DFT results

La7Ni16 (Fmm2), Pd substituting for Ni (6-fold site), 1 in 32; MACE-MPA-0 (machine-learned potential); substitution energy: -0.6 eV
Sb2Sc3Te (No. 12), Sb-site As (As_Sb), substituted fraction x = 1/10; r²SCAN; lattice constant a: 7.168 Å; lattice constant b: 12.44 Å; lattice constant c: 4.142 Å; mean distance from the doped site to its 6 nearest neighbours: 2.764 Å; change in volume per atom: -1.325 %
Cu2MoO7W (No. 2); GGA-PBEsol; theoretical band gap: 0.4 eV
Mg2NSc6 (No. 225), neutral Sc interstitial (Sc_i), 36-atom cell, chemical potentials of the pure elements; r²SCAN; formation energy: 3.5 eV
BPd2 (No. 58), Pd-site Ge (Ge_Pd), substituted fraction x = 1/16; HSE; substitution energy: 2.4 eV
rock-salt ScSe (Fm-3m), C substituting for Se, 1 in 16; HSE; substitution energy: 0.9 eV
(100) GaNi2V surface (No. 139), 3.9 Å thick film; GGA-PBEsol; work function: 4.8 eV
AlNV2 (No. 166); GGA-PBEsol; density of states within about 0.4 eV of the Fermi level: 0.929 states/eV per atom
InKP (No. 2); r²SCAN; volume: 29 Å³/atom
Ta2SnO6 (C2/c), V substituting for Ta, 25% V; r2SCANh; theoretical widest gap near the Fermi level: 1.796 eV; theoretical gap between filled and empty levels: 1.796 eV
Pt3Se5Te5V2 (No. 8), atomically thin sheet, layer count 2; HISS; magnetic moment: 0.1 μB/atom
KPrTe2 (No. 166); HSEsol; theoretical band gap: 0.0 eV
AuGa2Zr (No. 123), Ga-site Al (Al_Ga), substituted fraction x = 1/16; GGA-PBEsol; density of states within about 0.4 eV of the Fermi level: 0.383 states/eV per atom
(100) NbPd4Pt surface (No. 65), 7.8 Å thick film; rev-vdW-DF2 (remark: doubtful: it includes the strain energy of another functional's geometry); surface energy: 2.2 J/m2
Ba4O10Ru3 (No. 64), Ru-site Bi (Bi_Ru) (site 1 of 2), substituted fraction x = 1/6; r²SCAN; lattice constant a: 5.834 Å; lattice constant b: 13.22 Å; lattice constant c: 13.88 Å; mean distance from the doped site to its 6 nearest neighbours: 2.335 Å; change in volume per atom: 6.509 %
FGaS (No. 58), atomically thin sheet, layer count 4; r2SCAN-L; theoretical band gap: 3.6 eV